crystal; case; method; remark; transition level above valence band of Al0.25Ga0.75As (0/-1) [eV]; transition level below conduction band of Al0.25Ga0.75As (0/-1) [eV]
H_i near the interface of Al0.25Ga0.75As grown pseudomorphically on GaAs(001); 5.6 Å into the Al0.25Ga0.75As from interface 1, bonded to 1 As + 1 Ga at charge +1, bonded to 1 Al at charge -1; HSE; "one site in one model; a metastable level; this method missed its lab check"; 0.30; 1.27